Calculated properties

PBEsol on HSE06 geometries run on c-boron nitride, Vac_N defect, charge +2, spin 1/2, about Td symmetry, nucleus: B with 4 N at 1.55 to 1.57 Å, 2.57 Å from the atom with the most spin, mean of 12 alike finished: isotropic ¹¹B hyperfine coupling constant = 2.49 MHz, ¹¹B anisotropic hyperfine constant b (A∥ = a + 2b) = 0.62 MHz, site spin magnetisation (Voronoi-cell integration) = 0.003 electrons